Computed values

r²SCAN gives ordered In0.5Al0.25Ga0.25S (C2) (at a pressure of 2 GPa) a volume per atom of 23 A^3/atom. MS1 predicts that SnZrSe2Te2 (Cm) (-3.6% biaxial (100) strain at constant perpendicular cell length) has a computed band gap Eg of 0.0 eV. SevenNet-0+D3(BJ) (machine-learned potential) gives yttrium fluoroselenide (C2/m) an isotropic shear modulus μ (Hill approximation) of 22.09 GPa, an E_VRH of 59.48 GPa and a νH of 0.346. GGA-PBEsol gives MgMnTeO6 (P312) (at 4 GPa) (remark: not the ground state) a relative volume change of -2.986 %. WC gives NiCu7 (I4/mmm) a DOS within ~0.2 eV of EF of 0.390 states/eV per atom. r²SCAN gives La2Rh2PdGe3 (Amm2) a density ρ of 8.339 g/cm³, an avg. NN distance rNN of 2.670 angstrom, a unit-cell parameter a of 4.259 angstrom, a b lattice parameter of 4.204 angstrom, a lattice parameter c of 17.97 angstrom and a first-shell ⟨d⟩ at the Ge site of 2.500 angstrom. TASK predicts that W2MoSe4Te2 (P3m1) has a computed band gap Eg of 0.9 eV. r²SCAN gives Fe7Co3PdNi3 (P4mm) (strained +5.4% in shear between [001] and [100]) a net spin moment of 2.0 μ_B/atom. r2SCAN+rVV10 predicts that TeSe3O8 (Pm) has a median photon energy hν for optical transitions of 7.060 eV. GGA-PBEsol predicts that UFeGa (P-62m) (+2.4% uniaxial strain along [0001]) has a unit-cell parameter a of 6.371 angstrom, a lattice parameter c of 4.010 angstrom, a density ρ of 12.85 g/cm³, an avg. NN distance rNN of 2.565 angstrom, a minimum first-shell coordination distance d_min of Fe of 2.493 angstrom and a longest center-to-vertex distance in the Fe coordination polyhedron of 2.763 angstrom. In the lab, unstrained UFeGa (Fe2P type, P-62m) shows a = 6.725 Å. HSE gives Au6Ge5 (C2/m) a computed band gap Eg of 0.0 eV. HSE gives LaPtSbO6 (P312) (-1.6% (10-10) biaxial strain) a computed minimum direct band gap of 4.325 eV, a strain energy of 5.090 meV atom⁻¹ and an average in-plane stress (tensile positive) of -3.452 GPa.